First-principles data

monoclinic NiNaGe2O6 [C2/c, no. 15] by r2SCAN → maximum local spin moment 1.160 μ_B
rhombohedral AlSc3O6 [R3, no. 146] by PBEsol → a 5.185 Å, c 13.78 Å, crystallographic density D_x 4.004 g/cc, mean nearest-neighbour distance 1.971 Å